formula; space group; method; result
monoclinic Ca2CoVO6; P21/m; DFT (r2SCAN); "TN 276 K; mean-field ordering temperature 572 K; TCW -516 K; bandwidth of the spin-wave dispersion 83 meV; maximum magnon velocity v_max 44 km/s; min. magnon speed 24 km/s"
CaMnMo2O8; I-4m2; r²SCAN+U; "TN 4.0 K; mean-field ordering temperature 5.3 K; TCW -6.2 K; bandwidth of the spin-wave dispersion 0.58 meV; maximum magnon velocity v_max 0.30 km/s"